Q: What does DFT-r2SCAN give for PtSnO4 (space group P2/m)?
A: The density is 9.10 g/cm³ and the cohesive energy is 4.60 eV/atom.

Task: estimate the DFT-r2SCAN result for Mg3AgAl3Si2 (space group P-62m).
Answer: density 3.32 g/cm³, energy above competing phases 23 meV/atom, cohesive energy 3.22 eV/atom and states at Fermi level 0.27 per eV per atom

Q: What does r2SCAN+rVV10 give for orthorhombic SnIF (space group Pnma)?
A: The density is 5.44 g/cm³, the energy above competing phases is 24 meV/atom and the cohesive energy is 3.40 eV/atom.

Task: estimate the r2SCAN+rVV10 result for tetragonal LiFeSe2 (space group I-42d).
Answer: density 4.05 g/cm³ and cohesive energy 3.75 eV/atom

Q: What does DFT-r2SCAN give for Bi2HgSn2F4 (space group I4/mmm)?
A: The density is 6.88 g/cm³, the energy above competing phases is 148 meV/atom, the cohesive energy is 3.13 eV/atom and the states at Fermi level is 0.07 per eV per atom.

Q: What does DFT-r2SCAN give for KLa2PaO6 (space group P63/mmc)?
A: The density is 6.60 g/cm³, the energy above competing phases is 23 meV/atom and the cohesive energy is 6.73 eV/atom.

Task: estimate the DFT-PBE result for orthorhombic YCoAl2 (space group Cmcm).
Answer: density 4.71 g/cm³, energy above competing phases -23 meV/atom, cohesive energy 4.56 eV/atom and states at Fermi level 0.82 per eV per atom

Q: What does DFT-r2SCAN give for YTiO3Cl (space group C2/m)?
A: The density is 4.09 g/cm³, the energy above competing phases is -23 meV/atom and the cohesive energy is 6.51 eV/atom.

Q: What does r2SCAN+D3 give for tetragonal BaN2 (space group P4_2/mnm)?
A: The density is 4.66 g/cm³, the energy above competing phases is 78 meV/atom and the states at Fermi level is 0.49 per eV per atom.

Q: What does r2SCAN+D4 give for orthorhombic Si2ON2 (space group Cmc2_1)?
A: The density is 2.83 g/cm³ and the energy above competing phases is -18 meV/atom.
In experiments on it, the density is 2.8 g/cm³ (theoretical (fully dense) density).

Task: estimate the DFT-PBEsol result for orthorhombic MgIrH3 (space group Cmcm).
Answer: density 8.53 g/cm³ and states at Fermi level 0.17 per eV per atom

Task: estimate the r2SCAN+U result for Li2GaVO4 (space group I-4m2).
Answer: density 4.72 g/cm³